We ran rev-vdW-DF2 on monoclinic Co1 Ta1 Te2 (P2₁/c) (at 3 GPa) and found that its density of states N(E) averaged over approximately EF ± 0.4 eV is 0.753 states/eV per atom.

We ran DFT-PBEsol on Hf3Zr3GeSi2 (P-62m) (+1% biaxial strain in the (11-20) plane) and found that its density of states N(E) averaged over approximately EF ± 0.2 eV is 0.616 states/eV per atom, its strain energy per atom is 2.995 meV per atom and its mean biaxial stress (tension positive) is 2.338 GPa.